We ran HSE06+D3(BJ) on In₃GaSe₃S (R3m, no. 160) and found that its theoretical largest energy gap near the Fermi level is 1.289 eV and its theoretical highest occupied to lowest unoccupied eigenvalue gap is 1.289 eV.
We ran LDA on CeCu₂Si₂ (I4/mmm, no. 139) and found that its average DOS within approximately ±0.2 eV of the Fermi level is 1.661 states/eV per atom.
When the (11-20) surface of YbHgSn (P63mc) (7.2 Å film) is calculated with r2SCAN (remark: doubtful: it includes the strain energy of another functional's geometry), the surface energy is 0.86 J/m^2.
When In substituting for Zn (site 3 of 3) in Zn3Mo2O9 (P21/m) (1 in 6) is calculated with r2SCAN, the theoretical largest energy gap near the Fermi level is 3.054 eV and the theoretical highest occupied to lowest unoccupied eigenvalue gap is 0.000 eV.
We ran MACE-MPA-0 (machine-learned potential) on a neutral vacant O site (Va_{O}) (next to 1 Zn) in Na₂CaZn₂O₄ (C2/m, no. 12) (27-atom cell, from the pure elements) and found that its ΔEf is 4.49 eV.
We ran PBEsol on ScHfP₂ (R-3m, no. 166) and found that its average DOS within approximately ±0.2 eV of the Fermi level is 0.348 states/eV per atom, its ⟨vF⟩ is 6.888 10⁵ m/s, its isotropic shear modulus μ (Hill approximation) is 80.21 GPa, its Young's modulus (Voigt–Reuss–Hill average) is 198.8 GPa, its C11 is 229.6 GPa and its C12 is 62.19 GPa.
When Sn₂SiGeO₈ (C2, no. 5) is calculated with PBEsol (remark: doubtful), the harmonic mean of the directional hole effective masses is 4.355 m_e.
When substitutional Tl on the In site (Tl_{In}) in Mg₇In₂Ga₂ (C2/m, no. 12) (1 in 6) is calculated with r2SCAN, the lattice parameter a is 6.966 Å, the lattice parameter b is 8.512 Å, the c is 8.485 Å, the average distance from the dopant site to its 13 nearest neighbors is 3.263 Å and the per-atom volume change ΔV/V0 is 0.314 %.
We ran AM05 on a (001)-oriented LaTiO₃ surface (C2/m, no. 12) (5.8 Å film) and found that its theoretical minimum vertical band gap is 0.453 eV. Experimentally, bulk LaTiO3 (orthorhombic perovskite, Pnma) has a band gap of 0.2 eV (Mott gap).
When a 2D sheet of PtTa₂S₄Se₂ (C2/m, no. 12) (1 layer) is calculated with r2SCAN+SOC, the average DOS within approximately ±0.2 eV of the Fermi level is 0.150 states/eV per atom.
We ran PBEsol on Ti₆IrCo (I4/mmm, no. 139) and found that its average DOS within approximately ±0.2 eV of the Fermi level is 1.171 states/eV per atom, its degree of spin polarisation around EF is -1.52 %, its isotropic shear modulus μ (Hill approximation) is 65.93 GPa, its Young's modulus (Voigt–Reuss–Hill average) is 172.7 GPa, its C11 is 234.4 GPa and its C12 is 120.4 GPa.
We ran EAM (force field) on Fe₂PtAu (P4/mmm, no. 123) and found that its bulk modulus B0 is 183 GPa.
We ran AM05 on SrPt₃Si₂ (P6/mmm, no. 191) and found that its average DOS within approximately ±0.4 eV of the Fermi level is 0.463 states/eV per atom, its isotropic shear modulus μ (Hill approximation) is 54.60 GPa, its Young's modulus (Voigt–Reuss–Hill average) is 146.4 GPa, its C11 is 194.3 GPa, its C12 is 110.5 GPa and its C13 is 124.7 GPa.
We ran LDA on a neutral vacant S site (Va_{S}) in HfTaSSe₃ (P3m1, no. 156) (24-atom cell, from the pure elements) (remark: doubtful: it includes the strain energy of another functional's geometry) and found that its ΔEf is 2.83 eV.
We ran optB88-vdW on substitutional Ir on the Pt site (Ir_{Pt}) (10-fold site) in MoPt₂Si₃ (Pmc2₁, no. 26) (1 in 8) (remark: doubtful: it includes the strain energy of another functional's geometry) and found that its substitution energy is -0.03 eV.
When the (010) surface of Ti3Ru3Ni2Al2 (Amm2) (6.2 Å film) is calculated with r2SCAN, the average distance from each atom to its closest neighbor is 2.530 Å, the z_max − z_min of the slab's atomic positions is 4.365 Å and the minimum interatomic distance is 2.422 Å.